Computed values

At the SevenNet-0 (machine-learned potential) level, LaTa3O9 (C2/m, no. 12) (+1.6% uniaxial strain along [001], other dimensions held) shows an E_strained − E_unstrained of 3.318 meV atom⁻¹ and a stress along the uniaxial loading direction (positive for tension) of 4.526 GPa.

At the PET-OMat-S (machine-learned potential) level, CdS (P3m1, no. 156) (+1.5% biaxial strain in the (0001) plane) shows an E_strained − E_unstrained of 3.412 meV atom⁻¹ and a mean biaxial stress (tension positive) of 1.359 GPa.

At the DFT-r2SCAN level, Ba2SnTiO6 (Amm2, no. 38) (+1.5% uniaxial strain along [001], other dimensions held) shows an E_strained − E_unstrained of 2.166 meV atom⁻¹ and a stress along the uniaxial loading direction (positive for tension) of 3.342 GPa.

According to PET-MAD-S 1.6+D3(BJ) (machine-learned potential), MgCdW2O8 (P2, no. 3) (+3.6% uniaxial strain along [001]) has an E_strained − E_unstrained of 8.603 meV atom⁻¹ and a stress along the uniaxial loading direction (positive for tension) of 6.623 GPa.

According to DFT-PBEsol, LaNd3Zr4O14 (R-3m, no. 166) (-1.5% biaxial strain in the (11-20) plane) (remark: doubtful: the reference from which the result counts may be unsound) has an E_strained − E_unstrained of -6.825 meV atom⁻¹.

According to PET-MAD-S 1.6 (machine-learned potential), LaRu3Si2 (P6/mmm, no. 191) (+4.5% biaxial strain in the (0001) plane) has an E_strained − E_unstrained of -5.644 meV atom⁻¹ and a mean biaxial stress (tension positive) of -1.721 GPa.

At the r²SCAN+D3(BJ) level, ScAlN2 (P4/mmm) (-0.8% biaxial strain in the (100) plane) shows an E_strained − E_unstrained of 2.297 meV atom⁻¹ and a mean biaxial stress (tension positive) of -4.708 GPa.

At the MACE-MPA-0 (machine-learned potential) level, C49 TiSi2 (Cmcm) (-1% uniaxial strain along [010]) shows an E_strained − E_unstrained of 0.857 meV atom⁻¹ and a stress along the uniaxial loading direction (positive for tension) of -1.933 GPa.

According to PET-OMAD-S (machine-learned potential), ordered Sn0.125Si0.875 (R3m, no. 160) (-1% biaxial strain in the (0001) plane) has an E_strained − E_unstrained of 2.229 meV atom⁻¹ and a mean biaxial stress (tension positive) of -1.667 GPa.

According to DFT (LDA), In5P2As2Sb (Imm2) (+1.5% biaxial strain in the (001) plane) has an E_strained − E_unstrained of 2.993 meV atom⁻¹ and a mean biaxial stress (tension positive) of 1.144 GPa.

According to PET-OMat-S (machine-learned potential), Ti3Ni3Al2 (Pm, no. 6) (-1% uniaxial strain along [001]) has an E_strained − E_unstrained of 0.644 meV atom⁻¹ and a stress along the uniaxial loading direction (positive for tension) of -1.586 GPa.

According to rigid-ion Morse (force field), Ca2ZnO3 (Immm, no. 71) (+3.6% biaxial strain in the (001) plane, other dimensions held) has an E_strained − E_unstrained of 25.74 meV atom⁻¹ and a mean biaxial stress (tension positive) of 8.582 GPa.

According to PBE+D3(BJ), In4P2AsSb (P-4m2, no. 115) (+1.5% biaxial strain in the (001) plane) has an E_strained − E_unstrained of 2.832 meV atom⁻¹ and a mean biaxial stress (tension positive) of 1.030 GPa.

At the DFT-PBEsol level, InGaAlSb3 (P3m1) (+1% uniaxial strain along [1-100]) shows an E_strained − E_unstrained of 0.426 meV atom⁻¹ and a stress along the uniaxial loading direction (positive for tension) of 0.586 GPa.

According to Stillinger-Weber (force field), Cd6ZnSTe6 (Cm, no. 8) (+0.5% biaxial strain in the (100) plane) has an E_strained − E_unstrained of 0.430 meV atom⁻¹ and a mean biaxial stress (tension positive) of 0.437 GPa.

According to PET-OMat-S (machine-learned potential), K2PtH6 (Fm-3m) (+1.2% biaxial strain in the (110) plane) has an E_strained − E_unstrained of 0.410 meV atom⁻¹ and a mean biaxial stress (tension positive) of 0.354 GPa.

According to optB88-vdW, TaSnS2Se2 (P3m1, no. 156) (-0.8% biaxial strain in the (0001) plane) (remark: doubtful) has an E_strained − E_unstrained of 1.285 meV atom⁻¹.

At the PET-OMat-S (machine-learned potential) level, FeCl2 (P42/mnm) (-0.8% biaxial strain in the (001) plane) (remark: not the ground state) shows an E_strained − E_unstrained of 0.420 meV atom⁻¹ and a mean biaxial stress (tension positive) of -0.404 GPa.

According to DFT-r2SCAN, Y2ScIn3N6 (C2) (+1.6% uniaxial strain along [001]) has an E_strained − E_unstrained of 2.676 meV atom⁻¹ and a stress along the uniaxial loading direction (positive for tension) of 4.252 GPa.

According to MACE-MPA-0 (machine-learned potential), MnFeNi6 (P4/mmm) (+1.6% biaxial strain in the (001) plane, other dimensions held) has an E_strained − E_unstrained of 7.818 meV atom⁻¹ and a mean biaxial stress (tension positive) of 6.626 GPa.

According to DFT-r2SCAN, InGa5SbAs5 (P3m1, no. 156) (+2% biaxial strain in the (0001) plane) has an E_strained − E_unstrained of 8.225 meV atom⁻¹ and a mean biaxial stress (tension positive) of 2.686 GPa.

According to GFN1-xTB (tight binding), ordered Si0.5Ge0.25Sn0.25 (Cm, no. 8) (-1.2% uniaxial strain along [100]) has an E_strained − E_unstrained of 0.968 meV atom⁻¹ and a stress along the uniaxial loading direction (positive for tension) of -1.016 GPa.

According to DFT (LDA), cassiterite (SnO2) (+2.4% shear strain between [001] and [100]) has an E_strained − E_unstrained of 2.003 meV atom⁻¹ and a shear stress of 2.252 GPa.

According to SevenNet-l3i5 (machine-learned potential), GeSi2O6 (C2, no. 5) (+2.4% biaxial strain in the (001) plane, other dimensions held) has an E_strained − E_unstrained of 3.802 meV atom⁻¹ and a mean biaxial stress (tension positive) of 1.786 GPa.

According to DFT-PBEsol, Cs4As3Cl3 (Cm, no. 8) (-2% biaxial strain in the (001) plane) has an E_strained − E_unstrained of 1.621 meV atom⁻¹ and a mean biaxial stress (tension positive) of -0.303 GPa.

At the MACE-MPA-0 (machine-learned potential) level, GeSiN2O (Cc, no. 9) (+0.5% biaxial strain in the (001) plane) shows an E_strained − E_unstrained of 0.489 meV atom⁻¹ and a mean biaxial stress (tension positive) of 1.170 GPa.

At the DFT-PBE level, Mg6ZnS7 (R-3m, no. 166) (-2.25% biaxial strain in the (0001) plane, other dimensions held) shows an E_strained − E_unstrained of 11.03 meV atom⁻¹ and a mean biaxial stress (tension positive) of -4.660 GPa.

According to DFT-PBE, hexagonal GeO2 (+1.5% biaxial strain in the (11-20) plane, other dimensions held) has an E_strained − E_unstrained of 1.558 meV atom⁻¹ and a mean biaxial stress (tension positive) of 1.449 GPa.

According to PET-OMat-S (machine-learned potential), HfTaNb2N4 (Pmm2, no. 25) (-1.5% biaxial strain in the (001) plane, other dimensions held) has an E_strained − E_unstrained of 12.27 meV atom⁻¹ and a mean biaxial stress (tension positive) of -12.13 GPa.

At the WC level, K2S3 (Cmc21) (+3% biaxial strain in the (001) plane, other dimensions held) shows an E_strained − E_unstrained of 6.828 meV atom⁻¹ and a mean biaxial stress (tension positive) of 1.275 GPa.

At the PET-OMat-S (machine-learned potential) level, FeF3 (Pm-3m) (+1.6% biaxial strain in the (001) plane, other dimensions held) shows an E_strained − E_unstrained of 6.051 meV atom⁻¹ and a mean biaxial stress (tension positive) of 3.896 GPa.

At the rigid-ion Morse (force field) level, forsterite (Mg2SiO4) (-1.5% uniaxial strain along [100]) shows an E_strained − E_unstrained of 1.087 meV atom⁻¹ and a stress along the uniaxial loading direction (positive for tension) of -2.231 GPa.